Calculated properties

r2SCAN+rVV10 predicts that the (111) face of orthorhombic Ca2ZrS4 (Pbam) has an ionization energy of 5.56 eV.
r2SCAN+rVV10 predicts that the (10-1) face of monoclinic SbBr (P2_1/m) has an ionization energy of 5.93 eV.
DFT-r2SCAN gives the (110) face of orthorhombic B2O3 (Pbcn) an ionization energy of 8.24 eV.
r2SCAN+D4 gives the (0001) face of rhombohedral Ir2Si3Te3 (R-3) an ionization energy of 4.97 eV.
DFT-r2SCAN gives the (101) face of orthorhombic PbZn2O4 (Imma) an ionization energy of 5.81 eV.
DFT-r2SCAN gives the (110) face of orthorhombic MgVSiO4 (Imma) an ionization energy of 4.51 eV.
DFT-r2SCAN predicts that the (101) surface of CuZnGaS3 (C222) has an ionization energy of 5.56 eV.
DFT-r2SCAN predicts that the (010) face of orthorhombic CsAgBr2 (Cmcm) has an ionization energy of 4.95 eV.
DFT-r2SCAN predicts that the (120) face of orthorhombic KVO3 (Pbcm) has an ionization energy of 7.17 eV.
DFT-r2SCAN gives the (100) face of tetragonal Cu3Pt2AlIr6S16 (I-42m) an ionization energy of 5.05 eV.
DFT-r2SCAN predicts that the (11-20) face of rhombohedral In3SnGeBiAs2 (R3m) has an ionization energy of 4.60 eV.
DFT-r2SCAN predicts that the (01-12) surface of MnAlO2 (R-3m) has an ionization energy of 3.17 eV.
DFT-r2SCAN predicts that the (110) face of orthorhombic RuO2 (Pbcn) has an ionization energy of 6.16 eV.
DFT-r2SCAN predicts that the (401) surface of Sr2Mg3ZnP4 (C2/m) has an ionization energy of 3.90 eV.
r2SCAN+rVV10 gives the (110) face of tetragonal TlGaSe2 (I4/mcm) an ionization energy of 4.68 eV.
DFT-r2SCAN predicts that the (0001) face of rhombohedral Sc2Te3 (R-3c) has an ionization energy of 5.83 eV.
DFT-r2SCAN predicts that the (110) face of cubic YAs (F-43m) has an ionization energy of 4.35 eV.
DFT-r2SCAN predicts that the (210) surface of KGeH3 (Pnma) has an ionization energy of 4.72 eV.
DFT-r2SCAN predicts that the (100) face of tetragonal AuInSe2 (P4_2/m) has an ionization energy of 6.30 eV.
DFT-r2SCAN gives the (001) face of monoclinic BaCaCrF7 (P2/c) an ionization energy of 5.38 eV.
DFT-r2SCAN predicts that the (100) surface of Al2SiO5 (Cmc21) has an ionization energy of 8.95 eV.
r2SCAN+rVV10 gives the (11-20) face of rhombohedral MgAl2(CN2)4 (R-3m) an ionization energy of 6.04 eV.
DFT-r2SCAN predicts that the (20-1) surface of La4Y2O9 (C2/m) has an ionization energy of 5.76 eV.
DFT-r2SCAN predicts that the (110) face of orthorhombic LiSn2N3 (Cmc2_1) has an ionization energy of 5.60 eV.
DFT-r2SCAN predicts that the (100) face of cubic GeBr2 (Fd-3m) has an ionization energy of 6.51 eV.
DFT-r2SCAN gives the (10-14) face of rhombohedral MgVO2 (R-3m) an ionization energy of 1.92 eV.
DFT-r2SCAN predicts that the (10-10) face of hexagonal BeMoN2 (P6_3mc) has an ionization energy of 3.91 eV.
r2SCAN+rVV10 predicts that the (010) face of orthorhombic ordered Mg0.5Hg0.5Se (Pmn2_1) has an ionization energy of 6.02 eV.
DFT-r2SCAN gives the (0001) face of trigonal MgB12H9 (P-3m1) an ionization energy of 4.42 eV.
DFT-r2SCAN gives the (001) face of orthorhombic LiBC7 (Pnma) an ionization energy of 2.42 eV.
DFT-r2SCAN predicts that the (110) face of tetragonal Na4SnTe4 (P-42_1c) has an ionization energy of 4.85 eV.
r2SCAN+rVV10 predicts that the (0001) face of rhombohedral BiSnTe3 (R-3) has an ionization energy of 5.17 eV.